Calculated properties

reduced-density amorphous InGaZnO₄ (ρ = 5.24 g cm⁻³), O atom (bonded to 1 In and 2 Zn; to 1 In and 3 Zn without the defect; 3.22 Å from the defect) at interstitial H (charge -1; as a hydroxyl; nearest metals Zn at 2.4 Å, Zn at 2.4 Å, Ga at 2.7 Å, In at 3.0 Å and Zn at 3.4 Å) by HSE06 on r2SCAN geometries (remark: such values missed their lab check; a learned potential made the glass; metals trap two of the electrons, and in HSE06 such forms are almost never as stable as charge +1; includes a lasting rearrangement of the glass) -> quadrupole coupling C_Q of ¹⁷O 3.81 MHz